Within r2SCAN+rVV10, monoclinic Ba4AuI2Br in P2/m is found to have a calculated SOC-corrected band gap of 0.00 eV.